Computed values

crystal & space group & method & result \\
\hline
β-BaZn2As2 & I4/mmm & DFT-r2SCAN & ε2 at 3 eV excluding the intraband (Drude) term 14; ε2 at 5 eV excluding the intraband (Drude) term 12 \\
Ag2SnBi & Pbcm & r2SCAN+rVV10 & density of states at the Fermi energy 0.35 per eV per atom \\
RbCaScCl6 & No. 163 & DFT-r2SCAN & Eg (r2SCAN, no SOC) 4.74 eV \\
EuBi3O4Cl4 & Pmm2 & r2SCAN+rVV10 & occupation n_5d per Eu atom 1.2; occupied Eu 5d band center relative to the valence band maximum -2.70 eV; occupation n_4f per Eu atom 6.2; occupied Eu 4f band center relative to the valence band maximum -1.19 eV; occupation n_6s per Bi atom 1.8; occupied Bi 6s band center relative to the valence band maximum -8.06 eV \\
fingerite (Cu11V6O26) & - & DFT-r2SCAN & electron DOS effective mass 15 m_e; effective density of states in the conduction band at room temperature 1.4e+21 per cm³; separation between the lowest conduction band and the next one of the same spin 0.00 eV; effective mass (holes) 22 m_e; hole density-of-states effective mass 13 m_e; effective density of states for holes at room temperature 1.2e+21 per cm³ \\
SrPtAuGa2 & No. 129 & DFT-r2SCAN & CIELAB lightness L* 86; CIELAB a* (+ red, − green) 0.00; b* value 1; C* (CIELAB color) 1 \\
Na3LiPb3O8 & No. 166 & DFT-r2SCAN & electron DOS effective mass 0.33 m_e; effective density of states in the conduction band at room temperature 4.8e+18 per cm³; CB1–CB2 separation 2.05 eV; effective mass (holes) 8.8 m_e; hole density-of-states effective mass 13 m_e; effective density of states for holes at room temperature 1.2e+21 per cm³ \\
MgNb2Ir3Sb3 & No. 9 & DFT-r2SCAN & mean Bader effective charge QB of Mg 1.64 e; mean Bader effective charge QB of Nb 1.43 e; mean Bader effective charge QB of Ir -1.60 e; mean Bader effective charge QB of Sb 0.10 e \\
tin monosulfide & No. 38 & r2SCAN+rVV10 & C44 13.3 GPa; C55 31.8 GPa; C66 11.7 GPa \\
HfRhPtIn & No. 119 & DFT-r2SCAN & principal component of the electric field gradient at the indium site 2.74 ×10²¹ V/m²; EFG asymmetry parameter η at the In site 0.00; magnitude of the In quadrupole coupling constant 51.2 MHz; highest nuclear quadrupole resonance frequency of indium 8.53 MHz \\
BaGeV2O8 & No. 147 & DFT-r2SCAN & heat of formation -2.59 eV/atom \\
CsLiUI6 & No. 163 & r2SCAN+U & average Bader volume of Cs 41.6 Å³; average Bader volume of Li 4.4 Å³; average Bader volume of U 22.0 Å³; average Bader volume of I 54.6 Å³ \\
CsMn4Cl9 & I41/a & DFT-HSE06 & computed direct gap Eg^dir 5.30 eV \\
Li4I3Br & Pmn21 & r2SCAN+rVV10 & energy spacing of the two uppermost valence bands 0.00 eV \\
Sr2AmTaO6 & P21/c & DFT-r2SCAN & me* 4.70 m_e \\
Mn2TiSn & No. 225 & DFT-r2SCAN & mean Bader effective charge QB of Mn -0.07 e; mean Bader effective charge QB of Ti 0.92 e; mean Bader effective charge QB of Sn -0.78 e \\
RbTlHg2Br6 & C2/c & r2SCAN+rVV10 & heat of formation -0.88 eV/atom \\
K2CaSn2S4 & C2/m & DFT-HSE06 & computed direct gap Eg^dir 1.66 eV; computed energy gap including spin-orbit interaction 1.58 eV; computed smallest direct gap including spin–orbit coupling (SOC) 1.64 eV \\
Sc4BiSe2 & No. 63 & DFT-r2SCAN & heat of formation -1.28 eV/atom \\
spinel Yb2MgSe4 & - & r2SCAN+rVV10 & occupation n_5d per Yb atom 1.9; occupation n_4f per Yb atom 13.3; barycentre of the filled part of the Yb 4f band referenced to the Fermi energy -1.42 eV; occupation n_4p per Se atom 4.8; barycentre of the filled part of the Se 4p band referenced to the Fermi energy -1.72 eV \\
Mg2Ag4Zn & No. 65 & DFT-r2SCAN & density of states at the Fermi energy 0.30 per eV per atom \\
Hf2Cu5Zn5 & No. 47 & DFT-r2SCAN & hyperbolic window width 0.00 eV; average interband ε₂ between 800 and 2500 nm 50 \\
Mg2V3O8 & No. 186 & r2SCAN+U & computed logarithmic volume derivative of the minimum direct bandgap -0.66 eV; volume dependence of the magnetic moment, ∂ln m/∂ln V 0.26; bulk modulus 148 GPa \\
Mo2CoNi & No. 25 & DFT-r2SCAN & magnitude of the Ni quadrupole coupling constant 4.90 MHz; highest nuclear quadrupole resonance frequency of nickel 2.62 MHz \\